Simulation summary

rhombohedral In6GaP7 [R3, rhombohedral] | r²SCAN | hole mass (harmonic mean over directions) 0.178 m_e